r²SCAN on r²SCAN+rVV10 geometries predicts that the reaction Si-H + H2O → Si-OH + H2 of one molecule with one Si-H bond in amorphous Si₃₆N₂₂C₂₈H₅₄ (SiCN:H, [H] = 39 at.%) (cleavage of one typical 1.49 Å bond between the attacked Si (bonded to 1 H, 3 C) and H (bonded to 1 Si)) (remark: not checked against measurements; the glass is a bond-switching model) has an insertion energy of the intact molecule from the gas phase to a site beside the bond in the empty glass of -0.17 eV.

r²SCAN on r²SCAN+rVV10 geometries gives the reaction Si-O + NH3 → Si-NH2 + H-O of one molecule with one Si-O bond in porous low-k organosilicate glass (SiCOH) with two methyl groups per three Si atoms (simulated as Si₂₇C₁₈O₄₅H₅₄) (a single typical 1.62 Å bond between the attacked Si (bound to 3 O, 1 C) and the leaving O (bound to 2 Si, bond angle 141°)) (remark: not checked against measurements; the glass is a bond-switching model) an insertion energy of the intact molecule from the gas phase to a site beside the bond in the empty glass of -0.17 eV.

r²SCAN+rVV10 predicts that the reaction Si-H + H2 → Si-H + H2 of one molecule with one Si-H bond in hydrogenated amorphous silicon nitride (a-SiN:H, 20 at.% H, Si₄₄N₆₂H₂₆ supercell) (at one Si–H bond of length 1.48 Å chosen for a low saddle-point energy, with nearest neighbours 1 H and 3 N for the attacked atom and 1 Si for the leaving atom) (remark: not checked against measurements; the glass is a bond-switching model) has an insertion energy of the intact molecule from the gas phase to a site beside the bond in the empty glass of -0.16 eV.

rev-vdW-DF2 on r²SCAN+rVV10 geometries gives the reaction P-O + H2 → P-H + H-O of one molecule with one P-O bond in borophosphosilicate glass with three B and two P to 14 Si (modelled as Si28B6P4O75) (at one 1.56 Å bond picked as typical, with the attacked P bonded to 4 O, and the leaving O to 1 P and 1 Si at an angle of 147° to the bond) (remark: not checked against measurements; the glass is a bond-switching model) an insertion energy of the intact molecule from the gas phase to a site beside the bond in the empty glass of -0.13 eV.

r²SCAN+rVV10 predicts that the reaction Si-H + HCl → Si-Cl + H2 of one molecule with one Si-H bond in amorphous SiC:H with a hydrogen content of 42 at.% (simulation cell Si₄₀C₄₄H₆₀) (one bond (1.48 Å) selected as representative, nearest neighbors of the attacked Si: H 1.48 Å, C 1.92 Å, C 1.93 Å, C 2.03 Å, leaving H bonded to 1 Si) (remark: not checked against measurements; the glass is a bond-switching model) has an insertion energy of the intact molecule from the gas phase to a site beside the bond in the empty glass of 0.24 eV.